First-principles data

crystal; system; method; remark; result
C49-TiSi2 contact on Si(111), with Se segregated at the interface; -; r2SCAN with HSE06 band edges; this method failed its lab check; "n-type Schottky barrier 0.44 eV; p-type Schottky barrier 0.68 eV"
ScCo2 contact on c-BN(110); -; r2SCAN with HSE06 band edges; this method failed its lab check; "n-type Schottky barrier 2.56 eV; p-type Schottky barrier 3.22 eV"
Ta0.6Ti0.4O1.97N0.22 deposited on 4H-SiC; -; r2SCAN with hybrid band edges; a learned potential made the glass; valence band offset (4H-SiC relative to Ta0.6Ti0.4O1.97N0.22) 1.531 eV
P4/mmm TiAl(110) on Cmcm VB(010); -; r2SCAN+rVV10; -; "ideal work of separation 4.57 J/m^2; closest atomic contact across the interface 2.34 Å; contact potential 0.23 eV"
P4_12_12 SiO2(001) deposited on Fm-3m ZrN(100); -; r2SCAN+rVV10; "an idealized interface; this method failed its lab check"; "inverse interface capacitance (electronic and ionic response) 1.0 m²/F; extra SiO₂-equivalent thickness with electronic and lattice screening 0.4 Å"
Zn0.875Cd0.125Te/Al0.625Ga0.375Sb heterostructure on a (110) InAs substrate; -; HSE06+SOC; -; "valence band offset (Zn0.875Cd0.125Te relative to Al0.625Ga0.375Sb) -0.548 eV; computed band gap of Zn0.875Cd0.125Te 1.850 eV; computed band gap of Al0.625Ga0.375Sb 1.227 eV"
IrSn2 on InAs(110); -; r2SCAN with HSE06 band edges; this method failed its lab check; "n-type Schottky barrier -0.31 eV; p-type Schottky barrier 0.56 eV"
Pm-3m ZrIr3(110) on Pm-3m LiTl(110); -; r2SCAN+rVV10; -; "ideal work of separation 3.07 J/m^2; closest atomic contact across the interface 2.49 Å; contact potential 1.21 eV"
Sc5Si3 contact on Si(001), with Sr segregated at the interface; -; r2SCAN; -; interfacial energy 0.76 J/m^2
TiGe2 contact on InAs(110); -; r2SCAN; -; interfacial energy 1.04 J/m^2
amorphous SiO2/largely crystalline HfO2 with an oxide layer of 50% B and 50% Ra; -; r2SCAN with HSE06's opening; a learned potential made the glass; computed slab E_g 4.749 eV
P-3m1 ZrTe2(0001)/Pmc2_1 AlInN2(110) [wurtzite (10-10)] Schottky contact; -; r2SCAN+rVV10 with HSE06 band edges; this method failed a lab check: a barrier's change between two metals on one substrate; "n-type Schottky barrier 1.29 eV; p-type Schottky barrier 1.23 eV"
P4/mmm MnGa(001) deposited on P-4m2 CdZnTe2(001) [zincblende (100)]; -; r2SCAN+rVV10; -; closest atomic contact across the interface 2.57 Å
Fm-3m Ir(111) on R-3m Sb2Te3(0001); -; r2SCAN+rVV10; -; "closest atomic contact across the interface 2.56 Å; interface dipole barrier 1.03 eV"
C2/m Al2O3(100) on P-6m2 WN(10-10); -; r2SCAN+rVV10; this method missed its lab check; "bulk-crystal DC dielectric constant of the film material in the thickness direction 8.03; bulk ε_∞ of the film material along the surface normal 3.01"
CuPd(110) on ReB2(11−20) (rhenium diboride structure); -; r2SCAN+rVV10; -; "ideal work of separation 4.48 J/m^2; work of adhesion W_ad (at most 2γ_metal) 3.90 J/m^2; Young's contact angle 0 degrees; vertical distance across the interface 1.82 Å"
NbPd3 contact on β-Ga2O3(001); -; r2SCAN; -; interfacial energy 1.61 J/m^2
I-42d CaGeN2(101) on P63mc BeO(10-10); -; r2SCAN+rVV10; -; "ideal work of separation 1.53 J/m^2; closest atomic contact across the interface 1.60 Å; interface dipole barrier -1.22 eV"
P4/mmm FePt(101)/Cmc2_1 Si2N2O(110) Schottky contact; -; r2SCAN+rVV10 with HSE06 band edges; this method failed a lab check: a barrier's change between two metals on one substrate; "n-type Schottky barrier 4.06 eV; p-type Schottky barrier 2.59 eV"
Cmce KO(111) on top of R-3 ZnPtF6(01-12); -; r2SCAN+rVV10 with HSE06 band edges; -; "valence band offset (KO relative to ZnPtF6) 2.31 eV; conduction band offset (KO relative to ZnPtF6) 2.28 eV"
Fm-3m ZrO2(110) on Cmcm Gd3NbO7(100); -; r2SCAN+rVV10 with HSE06 band edges; 4f levels left out; "valence band offset (ZrO2 relative to Gd3NbO7) 0.10 eV; conduction band offset (ZrO2 relative to Gd3NbO7) 0.83 eV"
MoSi2(110)/Si(111) contact with Sb dopant atoms on interfacial Si sites; 2D concentration of 1.95×10¹⁴ atoms per cm²; HSE06; "the contact is strongly strained; an idealized interface; the same calculation in r2SCAN failed its lab check"; "total energy with the impurity replacing Si in the interior of Si minus that with it at the main interface site 0.93 eV; substitutional impurity energy in the third atomic plane of silicon, referenced to the principal interface site 0.76 eV; energy with respect to the main interfacial site when replacing silicon in the first atomic layer of MoSi2 0.00 eV; site energy when replacing silicon in the interior of MoSi2, with the main interface site taken as zero 2.40 eV"
LaNi5 contact on α-Ga2O3(0001); -; r2SCAN with HSE06 band edges; this method failed its lab check; "n-type Schottky barrier 0.91 eV; p-type Schottky barrier 3.71 eV"
Al2O3 covered by crystalline Ti3Re, with 7 interfacial O atoms per nm²; -; r2SCAN; a learned potential made the glass; "work function of the metal surface exposed by separating the interface 3.656 eV; work of separation W_sep without relaxation 2.501 J/m^2"